First-principles data

* AuGeP<sub>2</sub> (I-42d): r²SCAN band centre from the Fermi level (filled shells, P 3p) -3.89 eV